Simulation summary

When a neutral missing magnesium atom (v_{Mg}) in ordered Rb0.5Na0.5MgBi in P4mm (24-atom cell, μi = μi(pure element)) is calculated with r2SCAN+D3(BJ)-ATM, the formation energy is 2.2 eV.

We ran r2SCAN meta-GGA on FrAgSnCl6 in P312 and found that its volume is 36 A^3/atom.

We ran HSE06 hybrid DFT on ScSe in P-6m2 and found that its computed Eg is 0.0 eV.

We ran DFT-LDA on Sr3Hf2O7 in Ccce (remark: doubtful: it includes the strain energy of another functional's geometry) and found that its ΔEf is -3.7 eV atom⁻¹.